DFT (r2SCAN) run on amorphous Si27As20Te53 (remark: a learned potential made the glass) finished: ε(0) = 12.6
DFT (r2SCAN) run on amorphous Si58Na29Mg13 oxide (remark: a learned potential made the glass) finished: ε(0) = 5.88
DFT (r2SCAN) run on glassy In–Ga–Al–O (22.8 at.% In, 13.2 at.% Ga, 4 at.% Al and 60 at.% O) (remark: a learned potential made the glass) finished: ε(0) = 13.4
DFT (r2SCAN) run on glassy Al–P–O (25.4 at.% Al, 10.4 at.% P and 64.2 at.% O) (remark: a learned potential made the glass) finished: ε(0) = 6.40
DFT (r2SCAN) run on amorphous La58Al42 oxide (remark: a learned potential made the glass) finished: ε(0) = 18.8
DFT (r2SCAN) run on glassy Sn–In–Zr–O (27.3 at.% Sn, 4.8 at.% In, 2 at.% Zr and 65.9 at.% O) (remark: a learned potential made the glass) finished: ε(0) = 13.9
DFT (r2SCAN) run on amorphous Si75Ge20La5 oxide (remark: a learned potential made the glass) finished: ε(0) = 4.82
DFT (r2SCAN) run on glassy In–Mg–O (31.2 at.% In, 11 at.% Mg and 57.8 at.% O) (remark: a learned potential made the glass) finished: ε(0) = 14.3
DFT (r2SCAN) run on glassy Ta–Al–O (24.7 at.% Ta, 5.4 at.% Al and 69.9 at.% O) (remark: a learned potential made the glass) finished: ε(0) = 16.4
DFT (r2SCAN) run on glassy GeAsTeS (atomic ratio Ge:As:Te:S = 14:7:23:56) (remark: a learned potential made the glass) finished: ε(0) = 10.9
DFT (r2SCAN) run on glassy SbTeSe (atomic ratio Sb:Te:Se = 40:24:36) (remark: a learned potential made the glass) finished: ε(0) = 38.4
DFT (r2SCAN) run on glassy Si–Zn–P–O (22.7 at.% Si, 8.5 at.% Zn, 4.3 at.% P and 64.5 at.% O) (remark: a learned potential made the glass) finished: ε(0) = 5.18
DFT (r2SCAN) run on glassy Sn–Ga–Zn–O (22 at.% Sn, 11.6 at.% Ga, 2.5 at.% Zn and 63.9 at.% O) (remark: a learned potential made the glass) finished: ε(0) = 13.9
DFT (r2SCAN) run on amorphous Ge49S36Se15 (remark: a learned potential made the glass) finished: ε(0) = 18.1
DFT (r2SCAN) run on glassy GaGeSe (atomic ratio Ga:Ge:Se = 16:25:59) (remark: a learned potential made the glass) finished: ε(0) = 13.4
DFT (r2SCAN) run on glassy Zn–In–Sn–O (19.1 at.% Zn, 11.2 at.% In, 11.2 at.% Sn and 58.4 at.% O) (remark: a learned potential made the glass) finished: ε(0) = 16.0